When a surface Ga atom (bonded to H and 3 O; 0.2 Å below the adsorbate-free surface's top heavy atom) beside reacted SiHMe3 (split into C3H9Si (on O) and H (on Ga)) on clean β-Ga₂O₃(010) surface (adsorption density 0.73 nm⁻²) is calculated with HSE06 ΔSCF on r2SCAN+rVV10 geometries (remark: its lab check passed, but had no case like this; the surface is metastable, as it has a lower form; other products may be lower), the core-level Ga 2p3/2 binding-energy shift (relative to the substrate's own line) is -0.51 eV.

When a surface Ga atom (bonded to 3 N, and to Cl of the adsorbate; level with the adsorbate-free surface's top heavy atom) beside reacted HCl (split into Cl (on Ga) and H (on N)) on GaN(101̄0) (clean surface) (adsorption density 1.01 nm⁻²) is calculated with PBEsol ΔSCF on r2SCAN+rVV10 geometries (remark: its lab check passed, but had no case like this; other products may be lower), the core-level Ga 2p3/2 binding-energy shift (relative to the substrate's own line) is 0.54 eV.